{"formula": "gaseous iPrCpH", "case": "name: 1-isopropylcyclopentadiene", "xc": "binary-encounter-Bethe (BEB) theory on G0W0 levels//ωB97X-D3(BJ)", "remark": "not checked against measurements", "total electron-impact ionization cross section at 10 eV [Å²]": 0.389, "total electron-impact ionization cross section at 12 eV [Å²]": 0.999, "total electron-impact ionization cross section at 15 eV [Å²]": 3.16, "total electron-impact ionization cross section at 20 eV [Å²]": 7.85, "total electron-impact ionization cross section at 30 eV [Å²]": 14.7, "total electron-impact ionization cross section at 50 eV [Å²]": 20.2}
{"formula": "gaseous AsH2(OtBu)", "case": "name: (tert-butoxy)arsine", "xc": "G0W0@ωB97X-D3(BJ)//ωB97X-D3(BJ)", "binding energy of occupied level 13 (counted from the highest, with levels of like energy grouped) [eV]": 18.1}
{"formula": "an O vacancy near the interface of amorphous HfO2 on amorphous Al2O3", "case": "1.9 Å into the amorphous Al2O3 from interface 1", "xc": "r2SCAN meta-GGA", "remark": "one site in one model; shallow levels aren't counted; a lower structure may be missing", "stable charge with the Fermi level at the VBM of amorphous HfO2 [e]": 2, "stable charge with the Fermi level at the CBM of amorphous HfO2 [e]": 0.00}
{"formula": "clean Al(111)", "case": "ordered monolayer of the carboxylic acid C8H8O2 (R-COOH → RCOO* + ½ H2, R = benzyl), 3.63 molecules per square nanometre, with 1 in the computational cell", "xc": "optB88-vdW on rev-vdW-DF2 geometries", "remark": "not checked against measurements; noisy by about 0.05 eV", "work function of the uncoated surface [eV]": 4.23}
{"formula": "2H-aluminium nitride", "case": "(Sc_Al–Hᵢ) defect complex, net spin moment: 0 μB for charge +1, 1 μB for charge 0, metastable defect configuration for charge 0", "xc": "HISS", "remark": "one charge is never the lowest (negative U); the carrier changes its orbital on the way; from an extrapolated curve; such barriers missed their lab check, and real ones can be far lower", "classical capture barrier from the configuration-coordinate curves (electron capture at charge +1) [eV]": 0.03}
{"formula": "ZrO₂:(Ba,Mo) in the polar Pca2₁ phase, on 3.12% and 3.12% of cation sites respectively", "case": "zero stress, single Zr₃₀BaMoO₆₄ SQS, homogeneous polarization switching via the tetragonal phase", "xc": "DFT-LDA", "remark": "the same calculation in r2SCAN+rVV10 missed its lab check; real films switch at far lower fields", "intrinsic coercive field from the path's steepest slope (forward) [MV/cm]": 8.4, "intrinsic coercive field from the path's steepest slope (backward) [MV/cm]": 8.9}
{"formula": "the gas-phase protolysis NbCl5 + CH3SH → Nb(CH3S)Cl4 + HCl", "xc": "transition-state theory with Eckart tunneling on ωB97M-V//ωB97X-D3(BJ)", "remark": "this method missed its lab check on rates", "log10 of the reaction probability per collision (100 °C, high-pressure limit)": -8.0, "log10 of the reaction probability per collision (200 °C, high-pressure limit)": -7.4, "log10 of the reaction probability per collision (300 °C, high-pressure limit)": -6.9, "log10 of the reaction probability per collision (400 °C, high-pressure limit)": -6.6}
{"formula": "4H-carborundum", "case": "(B_Si–V_C) defect complex, 4H polytype, charge 0, Cs symmetry, local vibrational mode: the highest of 2, mostly of atoms other than the defect's B, in a phonon gap", "xc": "PBEsol at r²SCAN's lattice", "remark": "its lab check passed, but had no case like this", "harmonic wavenumber [cm-1]": 703}